First-principles data

Calculations on CoScF6 (No. 148) with BEEF-vdW yield a spin polarisation near the Fermi level of -100 % and a largest spin moment on one atom of 3.133 μB. Calculations on HfMo2CrN4 (P-6m2) (P-6m2 order with 14% unlike pairs) with PBEsol yield a magnetic moment of 0.16 μB/atom. Calculations on Sc2LiAgS4 (Ima2) with r²SCANh yield a calculated smallest direct gap of 1.778 eV. With PBEsol, we obtain for MnFe3PdCo5 (Pmm2) (remark: doubtful) a density of states within about 0.2 eV of the Fermi level of 1.220 states/eV per atom, a spin polarisation near the Fermi level of -31.53 %, a shear modulus (Hill average) of 89.48 GPa, a Young's modulus (Hill average) of 234.6 GPa, a largest spin moment on one atom of 2.559 μB and a Poisson's ratio (Hill average) of 0.311. Calculations on Pd3CoTi2Ge3 (No. 38) with optB88-vdW yield a calculated band gap of 0.00 eV. Calculations on V2Ta5 (No. 166) with HSE06 yield a calculated band gap of 0.00 eV. Calculations on Ga2In2As3Sb (P3m1) with HSE06 yield a bulk modulus of 59 GPa. Calculations on MgPd5Hg2 (I4/mmm) with PET-MAD-S 1.6 (machine-learned potential) yield a formation energy of -0.34 eV/atom. With r2SCAN, we obtain for Ga2MnPb2O6 (No. 166) (at 5 GPa) a magnetic moment of 0.42 μB/atom. Calculations on GaIr2Ti (No. 225) with GAM (remark: doubtful: the cell is unstable against strain in DFT) yield an elastic constant C11 of 104.7 GPa, an elastic constant C12 of 275.2 GPa and an elastic constant C44 of 136.7 GPa. Calculations on B2Al10AsP7Sb4 (No. 8) with r2SCAN yield a volume of 22.3 Å³/atom. With r2SCAN, we obtain for TaHfZr2C2N2 (No. 12) (on the lattice of Ti2HfTaC2N2) a mean distance to the nearest neighbour of 2.180 Å and a mean distance from the Zr site to its 6 nearest neighbours of 2.224 Å. With PET-MAD-S 1.6 (machine-learned potential), we obtain for AlAuNb (No. 194) a lowest optical phonon at the zone centre (negative if imaginary) of 63.03 cm⁻¹. With WC, we obtain for Ni2Fe5Mn (No. 131) a magnetic moment of 2.21 μB/atom. Calculations on AuYSi (No. 194) with PET-OMat-S (machine-learned potential) yield an elastic constant C44 of 46.89 GPa, a Poisson's ratio (Hill average) of 0.286, a longitudinal speed of sound in a polycrystal of 4.298 km/s, a transverse speed of sound in a polycrystal of 2.353 km/s and an elastic Debye temperature of 284.4 K. With r2SCAN, we obtain for Ga2CuTlTe4 (No. 121) a formation energy of -0.19 eV/atom.